Task: estimate the r2SCAN ΔSCF on HSE06 geometries result for a Zr atom (bonded to 5 O at 1.94 to 2.16 Å; 2.0 Å from the defect's centre; 1.3 Å into the amorphous Hf0.5Zr0.5O2 from the interface) at an O vacancy (charge +2; 0.3 Å into the amorphous Hf0.5Zr0.5O2 from the interface) in a stack of amorphous Hf0.5Zr0.5O2/amorphous SiO2 heterostructure (remark: atoms' shifts narrowly missed their lab check; one small model of the interface; includes a wider rearrangement of the stack; atoms move off their sites).
Answer: ΔBE(Zr 3d) vs. the interior mean of defect-free amorphous Hf0.5Zr0.5O2 0.89 eV